{"compound": "Ag5FI4", "space_group": "I4/mmm", "method": "PET-MAD-S 1.6+D3(BJ) (machine-learned potential)", "minimum optical phonon frequency ω_min at the Γ point (imaginary modes negative) [cm^-1]": -37.68}